gaseous GaMe(OSiH3), name: methyl(siloxo)gallium by binary-encounter-Bethe (BEB) theory on G0W0 levels//ωB97X-D3(BJ) (remark: not checked against measurements) -> position of the maximum in the electron ionisation cross-section 74 eV
a-HfO2 with each replaced O exchanged for 2 Br, 0.8 per nm², starting from the bare surface, recoil ejection of Br from the surface, kick along the outward normal to the Br atom, which has 2 Br-Hf bonds to the surface and lies 0.40 Å below the highest atom, 1.19 nm² cell at 0 K by HSE06 on r2SCAN geometries (remark: not checked against measurements; a learned potential made the glass) -> single-point removal energy of neutral Br with no geometry optimization 5.09 eV
amorphous oxide of In and Zn in the atomic ratio 1:5, O atom (bonded to 3 Zn; 2.81 Å from the defect) at an O vacancy holding one H (charge +1; as H on metal; the missing O was bonded to 4 Zn; nearest metals Zn at 1.9 Å, Zn at 2.0 Å, Zn at 2.1 Å, Zn at 2.1 Å and Zn at 3.5 Å) by LAK on r2SCAN geometries (remark: such values missed their lab check; a learned potential made the glass) -> C_Q (e²qQ/h) of ¹⁷O 4.22 MHz
Al(CH3CH(CH3)O)(CH3)F(g) + HF(g) → Al(CH3CH(CH3)O)F2(g) + CH4(g) by r2SCAN-D4//ωB97X-D3(BJ) (remark: the same calculation in ωB97M-V missed its lab check on activation energies) -> activation enthalpy at 298 K relative to the separated reactants on the singlet surface -35.1 kJ/mol
reaction Ir(C2H4)(Cp)* → Ir(C2H4)* + (Cp)* on Ir(111) by rev-vdW-DF2 -> length of the breaking Ir-C bond in the transition state 2.39 angstrom, imaginary frequency of the transition state (magnitude, rigid slab) 236 1/cm, q_ads(TS), net Bader charge -0.11 e, zero-point energy contribution to the forward activation barrier -0.05 eV
Be_Zr substitutional defect in amorphous ZrB2, mean over sites by RPBE on r2SCAN geometries (remark: not checked against measurements; a learned potential made the glass; sites were chosen for an easy hop of the host's atom) -> ΔE‡ for the hop into a neighboring Zr vacancy 0.60 eV
the aqueous reaction HBr + Se(GeH3)(GeH2OH) → SeH(GeH3) + GeH2Br(OH), undissociated molecules at 1 mol/L in pure water, no explicit solvent by ωB97M-V/C-PCM//B3LYP-D4 (remark: checked against only a few measurements) -> ΔG of reaction (25 °C) -25.5 kJ/mol
α-In2Se3-type monolayer In2S2Se (S-In-Se-In-S, bottom to top), uniform polarization reversal at fixed lattice, starting with the fourfold metal below and sixfold above, s is the path length over all atoms by r2SCAN+rVV10 (remark: not checked against measurements) -> ΔV at s = 0.3 Å (vacuum above minus vacuum below) -1.45 V, ΔV at s = 0.61 Å (vacuum above minus vacuum below) -1.40 V, ΔV at s = 0.97 Å (vacuum above minus vacuum below) -1.26 V, ΔV at s = 1.24 Å (vacuum above minus vacuum below) -1.11 V, ΔV at s = 1.56 Å (vacuum above minus vacuum below) -0.88 V, ΔV at s = 1.88 Å (vacuum above minus vacuum below) -0.60 V
pristine TiN(100), C atom (in C6H5CoO; bonded to H, 2 C and Co; one of 5 alike) of the adsorbed product of the step CoCp(CO)2 → Co(C5H5)(CO)* + CO*, coverage 0.86 per nm² by r2SCAN ΔSCF on r2SCAN+rVV10 geometries (remark: its lab check passed, but had no case like this; the product may have lower forms) -> C 1s core-level binding energy (CLBE, Fermi-level reference, aligned to one measured peak) 284.68 eV
amorphous oxide of In and Zn in the atomic ratio 1:2, Zn atom (bonded to 4 O; to 5 O without the defect; 2.67 Å from the defect) at interstitial H (charge -1; as H on metal; nearest metals Zn at 1.7 Å, In at 2.0 Å, Zn at 2.7 Å, In at 2.8 Å and Zn at 2.9 Å) by r²SCAN (remark: not checked against measurements; a learned potential made the glass; usually not the lowest form at this charge; includes a lasting rearrangement of the glass; without the cell's charged background, about 0.2 eV higher per unit of positive charge; with the core hole its sign may differ) -> Zn 1s binding energy shift in the initial-state approximation, relative to the Zn mean in the pristine film -0.14 eV, initial-state Zn 1s core-level binding energy shift relative to the same atom in the defect-free structure 0.36 eV
t-Hf0.5Zr0.5O2 (112) slab in vacuum (P42/nmc, 8 cation layers), indexed on a 3.6 × 3.6 × 5.2 Å cell, Hf and Zr in alternate planes, at -1.5% biaxial strain, bare by r2SCAN+rVV10 (remark: not checked against measurements) -> absolute value of the vacuum-level discontinuity across the film 0.01 eV
rutile SnO2 (P42/mnm), iridium replacing tin (Ir(Sn)), charge +1, spin 1, about D2h symmetry, nucleus: Sn with 6 O at 2.06 to 2.08 Å, 5.87 Å from the atom with the most spin, mean of 4 alike by DD-PBE0 on HSE06 geometries (remark: the isotropic part lacks core polarization) -> ¹¹⁹Sn isotropic hyperfine parameter 2.75 MHz, A_dip(¹¹⁹Sn) (A∥ = A_iso + 2A_dip) -0.34 MHz
low quartz (SiO2), hydrogen–phosphorus defect pair (H(i)–P(Si)), net spin 1 μB at charge -1 and 0 μB at charge -2, in a metastable form at charge -2 by r²SCAN (remark: one charge is never the lowest (negative U); the pair isn't bound at some charges; from an extrapolated curve; such values missed their lab check) -> lattice relaxation energy in charge state -2, starting from the relaxed structure of charge state -1 1.93 eV
(CH3)2NNH2 adsorbed on the MeCp-precovered Ru(0001) surface (1.9 MeCp/nm²), 1.59 nm² cell by r2SCAN+rVV10//rev-vdW-DF2 (remark: the same calculation in rev-vdW-DF2 missed its lab check on clean surfaces) -> Ead (negative = bound) -1.49 eV
anatase (TiO2), manganese replacing titanium (Mn(Ti)), net spin 2 μB at charge +1 and 3 μB at charge 0 by HISS (remark: the same atoms are lower as another defect; the spin is unsure; may be a broken-symmetry spin state; such values missed their lab check) -> Eem^vert (e⁻ capture, initial q = +1) 1.67 eV
substitutional W on the Mo site in the Mo(110)/amorphous Al2O3/Mo(110) stack with 6.2 extra O atoms per nm², in the electrode's outer plane at interface 1, at a site bonded to 6 Mo + 3 O, 8.9×10¹³ per cm² by r²SCAN (remark: one site in one model) -> minimum bond length at the W atom (W–O bond) 2.150 angstrom, charge state of the W atom by Bader charge partitioning 0.64 e
added Ti atom in a-LaAlO3, charge +4, Fermi level at mid-gap, mean over cells' lowest sites by PBEsol on r2SCAN geometries (remark: not checked against measurements; a learned potential made the glass) -> dissolution energy relative to bulk Ti -3.38 eV, solution energy referenced to the isolated Ti atom -9.21 eV
hydroxylated (010) face of beta-Ga2O3 bearing 5.8 terminal and 5.8 bridging OH groups per square nanometer, C atom (in C9H21O3Ti; bonded to H, O and 2 C; C-O 1.41 Å, C-C 1.52 Å) of the adsorbed product of the step O-H* + Ti(OiPr)4 → O-Ti(OiPr)3* + iPrOH, coverage 0.73 per nm² by r2SCAN on r2SCAN+rVV10 geometries (remark: the product may have lower forms) -> ground-state Bader charge of C 0.57 e, net Bader charge of the core-ionized carbon atom, core-hole charge included -0.53 e, Bader electrons gained by the adsorbate upon core-hole creation (overestimates the charge transfer) 0.16
W(110) with 0.9×10¹⁴ cm⁻² I adsorbed on the terrace, etch step *W + *I → WI(g) (the W is an adatom, and takes I from the terrace), 1.13 nm² cell by RPBE//r2SCAN+rVV10 (remark: not checked against measurements) -> ΔE_rxn before desorption of the products 0.15 eV
dangling bond of Ge3≡Ge• type near the Ge(001)/GeO2 interface, 1.5 Å into the Ge from interface 2, total charge 0, reaction: Ge• + H2O → Ge-OH + H by LC-ωPBE (remark: one path at one site in one model; the end is hardly a minimum; not checked against measurements) -> energy of the reaction-path end point relative to the neutral dangling bond and H2O at infinite separation 1.44 eV
gas-phase dissociative electron attachment e⁻ + SbH(tBu)2 → Sb(tBu)2⁻ + H by r2SCAN-D4//ωB97X-D3(BJ) (remark: not checked against measurements) -> 0 K thermochemical threshold energy 1.67 eV
slab model of the orthorhombic Pca21 Hf0.5Zr0.5O2 (100) surface (free-standing, 6 cation layers), polar axis c, Hf and Zr in alternate planes, 1×2 cell, bare, doped with 1 Ba for Hf and 1 O vacancy per 51 Å² cell, dopants in the middle layers by one-shot HSE06 on r2SCAN+rVV10 orbitals and geometries (remark: not checked against measurements) -> solution energy per Ba, taking up rock-salt BaO and giving off monoclinic HfO2 1.567 eV per Ba
amorphous In-Ga-Zn oxide (In:Ga:Zn = 2:1:2), In atom (bonded to 6 O; to 5 O without the defect; 3.75 Å from the defect) at interstitial H (charge -1; as H on metal; nearest metals Zn at 1.7 Å, Zn at 1.7 Å, In at 3.2 Å, In at 3.2 Å and Zn at 3.5 Å) by HSE06 on r2SCAN geometries (remark: such values missed their lab check, which had only other elements; a learned potential made the glass; usually not the lowest form at this charge) -> ¹¹⁵In C_Q -251 MHz
amorphous oxide of Ga and Zn in the atomic ratio 1:5, O atom (bonded to 4 Zn; 3.32 Å from the defect) at interstitial H (charge +1; as a hydroxyl; nearest metals Zn at 2.4 Å, Zn at 2.6 Å, Zn at 3.1 Å, Ga at 3.1 Å and Zn at 3.1 Å) by LAK on r2SCAN geometries (remark: such values missed their lab check; a learned potential made the glass) -> C_Q (e²qQ/h) of ¹⁷O 2.90 MHz